Calculated properties

formula & symmetry & theory & remark & formation energy [eV per atom] & measured \\
\hline
Cs$_2$Na$_3$LiAsP & Pm & PET-OMat-S (machine-learned potential) & - & -0.36 & - \\
W$_2$SiP & P4mm & RPA@r2SCAN & - & -0.24 & - \\
HfPtS$_2$Se$_2$ & C2/m & r2SCAN+rVV10 & - & -0.97 & - \\
indium monosulfide (InS) & Fmm2 & rVV10 & - & -0.61 & InS (Pnnm): formation enthalpy = -33 kcal/mol (298 K) \\
Mg$_2$Cd$_2$HgSe$_5$ & Imm2 & hybrid DFT (HSE06) & - & -0.93 & - \\
YPdAs & P63mc & WC & - & -1.21 & - \\
LiRuGa2 & Fm-3m & AM05 & - & -0.34 & - \\
Sr$_4$AgAu$_3$P$_2$Sb$_2$ & Imm2 & hybrid DFT (HSE06) & - & -0.89 & - \\
ordered InP$_{0.75}$Sb$_{0.25}$ & Pmm2 & MS-PBEl & - & -0.16 & - \\
LaOsH$_6$ & R-3m & hybrid DFT (HSE06) & doubtful: it includes the strain energy of another functional's geometry & -0.33 & - \\
Sr$_2$SnI$_6$ & C2/m & r2SCAN+rVV10 & - & -1.73 & - \\
ScMnFeCo$_3$ & R3m & DFT (PBEsol) & - & -0.14 & - \\
Pb$_2$TiS$_3$Se$_3$ & P3m1 & MACE-MPA-0 (machine-learned potential) & doubtful: it includes the strain energy of another functional's geometry & -0.34 & - \\
CaAgCu & P4/nmm & r2SCAN+rVV10 & doubtful: it includes the strain energy of another functional's geometry & -0.08 & - \\
sodium cadmium phosphate (NaCdPO$_4$) & I-4 & MACE-MPA-0+D3(BJ) (machine-learned potential) & - & -2.16 & - \\
Nb2RuMo4 & R3m & hybrid DFT (HSE06) & doubtful: it includes the strain energy of another functional's geometry & -0.07 & - \\